compound & space group & case & theory & remark & result \\
\hline
HfTi3O8 & C2/m, monoclinic & under +2.4% shear between [001] and [010] & PBE & - & hole effective mass (harmonic mean over directions) 2.908 m_0; strain energy per atom 2.239 meV/atom; stress in shear 2.674 GPa \\
Mg2Cd4S3Se3 & P3m1, trigonal & P = 4 GPa & GLLB-SC & - & hole effective mass (harmonic mean over directions) 0.493 m_0 \\
cubic rubidium lead bromide & Pm-3m, cubic & - & PBEsol & - & hole effective mass (harmonic mean over directions) 0.128 m_0 \\
3R-MoSSe & R3m, rhombohedral & [11-20] axis strained uniaxially by +2% & rev-vdW-DF2 & - & hole effective mass (harmonic mean over directions) 0.796 m_0; strain energy per atom 4.052 meV/atom; uniaxial normal stress (compression negative) 3.289 GPa \\
CsAu3O2 & P-3m1, trigonal & - & PBEsol & - & hole effective mass (harmonic mean over directions) 0.468 m_0; isotropic shear modulus μ (Hill approximation) 4.03 GPa; E_VRH 10.90 GPa; single-crystal elastic constant C11 27.78 GPa; single-crystal elastic constant C12 15.41 GPa \\
Sr2CaHf3O9 & P4/mmm & at 4.5 GPa & r²SCAN & doubtful & hole effective mass (harmonic mean over directions) 1.247 m_0 \\
HgZn3Se2Te2 & Pmm2, orthorhombic & +1.5% uniaxial deformation along [100], cell otherwise fixed & PBEsol+D3(BJ) & - & hole effective mass (harmonic mean over directions) 0.097 m_0 \\
InGa3Se4 & P3m1 & - & LDA & - & hole effective mass (harmonic mean over directions) 0.124 m_0; isotropic shear modulus μ (Hill approximation) 21.46 GPa; E_VRH 54.01 GPa; single-crystal elastic constant C11 91.90 GPa; single-crystal elastic constant C12 29.58 GPa \\
RbBSe3 & P21/c, monoclinic & - & r²SCAN+D3(BJ) & - & hole effective mass (harmonic mean over directions) 1.199 m_0 \\
Bi4Se3Te3 & Pm, monoclinic & (001) plane strained biaxially by +1% & PBE+D3 & doubtful: the k-points may have missed a band edge, or a crossing of bands & hole effective mass (harmonic mean over directions) 0.981 m_0 \\
Mg5ZnO6 & Cm, monoclinic & - & PBEsol & - & hole effective mass (harmonic mean over directions) 2.496 m_0 \\
MgHgW2O8 & P2, monoclinic & - & TPSS & doubtful & hole effective mass (harmonic mean over directions) 2.287 m_0 \\
Ga3P2As & Imm2, orthorhombic & - & r²SCAN+D3(BJ) & - & hole effective mass (harmonic mean over directions) 0.198 m_0 \\
aluminum telluride & R3, rhombohedral & - & LDA & - & hole effective mass (harmonic mean over directions) 0.400 m_0 \\
ZrSn2S6 & C2/m, monoclinic & - & PBEsol & - & hole effective mass (harmonic mean over directions) 1.086 m_0 \\
Hf2GeSiO8 & I-4m2, tetragonal & at the lattice parameters of Hf2SnSiO8 & r²SCAN & - & hole effective mass (harmonic mean over directions) 2.577 m_0 \\